First-principles data

HSE06 predicts that Ru2LaGeP [#107] (ε_biax = -1% in the (001) plane) has a DOS within ~0.2 eV of EF of 0.345 states/eV per atom, an elastic strain energy of 3.845 meV/atom and a ⟨σ∥⟩ (tension positive) of -3.387 GPa.